Simulation summary

| Crystal | Case | Method | Remark | Result |
|---|---|---|---|---|
| RbI | Schottky pair, rock-salt | RPA+ on HSE06's orbitals | - | formation energy (far apart and fully charged) 2.16 eV |
| β-Ga2O3 | neutral vacant O site (on the site with bonds of Ga 1.84, Ga 1.84, Ga 1.94 Å), net charge 0 | RPA+ on HSE06's orbitals | this method missed its lab check | formation energy (against half a free O2 molecule) 4.60 eV |
| fluorite-type BaF2 | fluorine Frenkel pair | RPA+ on r2SCAN's orbitals | - | formation energy (far apart and fully charged) 1.89 eV |
| ThO2 | Frenkel pair of O, fluorite-type | r2SCAN | not checked against measurements | formation energy (far apart and fully charged) 4.96 eV |
| ordered crystalline InGaZnO4 | neutral vacant O site (on the site with bonds of Zn 1.98, In 2.15, In 2.17, In 2.17 Å), net charge 0 | RPA+ on HSE06's orbitals | this method missed its lab check | formation energy (against half a free O2 molecule) 4.66 eV |
| Al2O3 | neutral O vacancy (on the site with bonds of Al 1.80, Al 1.94, Al 2.00, Al 2.00 Å), θ-phase, charge 0 | CCSD(T) embedded in RPA+ | this method missed its lab check | formation energy (against half a free O2 molecule) 7.58 eV |
| rock-salt MgO | Schottky defect pair | RPA+ on r2SCAN's orbitals | not checked against measurements | formation energy (far apart and fully charged) 7.01 eV |
| rock-salt LiBr | Schottky defect pair | r2SCAN | - | formation energy (far apart and fully charged) 1.24 eV |
| ordered ferroelectric Hf0.5Zr0.5O2 | neutral vacant O site (on the site with bonds of Zr 2.03, Hf 2.13, Zr 2.16 Å), net charge 0 | RPA+ on HSE06's orbitals | this method missed its lab check | formation energy (against half a free O2 molecule) 6.79 eV |
| polar orthorhombic HfO2 | neutral vacant O site (on the site with bonds of Hf 2.03, Hf 2.14, Hf 2.14 Å), net charge 0 | CCSD(T) embedded in RPA+ | this method missed its lab check | formation energy (against half a free O2 molecule) 7.08 eV |
| SiO2 | neutral O vacancy, α-quartz, charge 0 | HSE06 | this method missed its lab check | formation energy (against half a free O2 molecule) 5.42 eV |
| monoclinic ZrO2 | neutral vacant O site (on the site with bonds of Zr 2.15, Zr 2.17, Zr 2.26, Zr 2.27 Å), net charge 0 | HSE06 | this method missed its lab check | formation energy (against half a free O2 molecule) 6.25 eV |